Calculated properties

- B interface diffusion at the Cu(111) ∥ TaN(0001) CSL interface (WC-type TaN, Ta termination), matched at 4:3 surface cells, rotated by 30°, TaN strained by -0.6% and -0.6%: PBEsol (remark: the same calculation in r2SCAN missed its lab check; an idealized interface; may depend on the cell's width) boron interstitial migration energy in the [-101] direction 0.44 eV, boron interstitial migration energy in the [1-21] direction 0.44 eV